a free-standing (101) film of 8 cation layers cut from polar orthorhombic (Pca21) Hf0.5Zr0.5O2, polar axis c, Hf and Zr in alternate planes, with 3 HF taken up on each face per 37 Å² cell / one-shot HSE06 on r²SCAN+rVV10 orbitals and geometries (remark: not checked against measurements; it may have no barrier to the lower form; sensitive to the arrangement of H; only metastable; the k-mesh can miss a band edge) / E_vac − E_CBM(bulk) at the positive polar face: 1.02 eV / electron affinity (EA) based on the bulk conduction band edge, on the face with negative polarisation charge: 3.50 eV
a free-standing (010) film of 5 cation layers cut from monoclinic (P21/c) HfO2, bare / one-shot HSE06 on r²SCAN+rVV10 orbitals and geometries (remark: not checked against measurements; the k-mesh can miss a band edge) / EA (bulk band edge, mean of both faces): 3.22 eV